formula	system	theory	remark	thermochemical threshold energy at 0 K [eV]
the gas-phase dissociative ionization e⁻ + ZnCl2(C2H4) → ZnCl2⁺ + C2H4 + 2 e⁻	-	CCSD(T)//ωB97X-D3(BJ)	not checked against measurements	12.10
formation of the Co(PF3)2⁺/PF3⁻ ion pair in electron collisions with free Co(PF3)3 molecules	-	r²SCAN-D4//ωB97X-D3(BJ)	not checked against measurements	8.87
the gas-phase dissociative electron attachment e⁻ + SnH(CF3) → Sn(CF3) + H⁻	-	PBE0-D3(BJ)//ωB97X-D3(BJ)	not checked against measurements	1.91
gas-phase dissociative ionization e⁻ + ZnCl(dmae) → Zn(dmae)⁺ + Cl + 2 e⁻	dmae: 2-dimethylaminoethoxo	r²SCAN-D4//ωB97X-D3(BJ)	not checked against measurements	11.35
gas-phase ion-pair dissociation e⁻ + VO2Cl → VOCl⁺ + O⁻ + e⁻	-	CCSD(T)//ωB97X-D3(BJ)	not checked against measurements; some of this molecule's thresholds have a large triples correction	13.08
reaction AsI2(g) + e⁻ → AsI(g) + I⁻(g)	-	ωB97M-V//ωB97X-D3(BJ)	not checked against measurements	-1.05
WH⁻ formation by electron attachment to gas-phase WHF with loss of a neutral fluorine atom	-	CCSD(T)//ωB97X-D3(BJ)	not checked against measurements	4.58
gas-phase dissociative electron attachment e⁻ + Y(EtCp)2 → Y(EtCp) + EtCp⁻	-	ωB97M-V//ωB97X-D3(BJ)	not checked against measurements; a ground state's spin is unsure	2.40
reaction ZrS2(g) + e⁻ → ZrS(g) + S⁻(g)	-	PBE0-D3(BJ)//ωB97X-D3(BJ)	not checked against measurements; a ground state's spin is unsure	3.05
the gas-phase dissociative electron attachment e⁻ + GeF2 → GeF⁻ + F	-	B2GP-PLYP-D3(BJ)//ωB97X-D3(BJ)	not checked against measurements	4.70
gas-phase ion-pair formation e⁻ + Sn(nBu)Cl3 → Sn(nBu)Cl2⁺ + Cl⁻ + e⁻	-	PBE0-D3(BJ)//ωB97X-D3(BJ)	not checked against measurements	7.45
gas-phase ion-pair formation e⁻ + GeHEt → GeH⁻ + C2H5⁺ + e⁻	-	r²SCAN-D4//ωB97X-D3(BJ)	not checked against measurements	9.26
the gas-phase dissociative ionization e⁻ + SnH2(py) → SnH2 + pyridine⁺ + 2 e⁻	py: pyridine	r²SCAN-D4//ωB97X-D3(BJ)	not checked against measurements	9.83
the gas-phase ion-pair formation e⁻ + CoCl2(PMe3) → CoCl(PMe3)⁺ + Cl⁻ + e⁻	-	ωB97M-V//ωB97X-D3(BJ)	not checked against measurements	7.06
the gas-phase dissociative electron attachment e⁻ + ClOF → ClO + F⁻	-	CCSD(T)//ωB97X-D3(BJ)	not checked against measurements	-1.80
gas-phase dissociative electron attachment e⁻ + AlH(tBu) → AlH + tBu⁻	-	r²SCAN-D4//ωB97X-D3(BJ)	not checked against measurements	1.70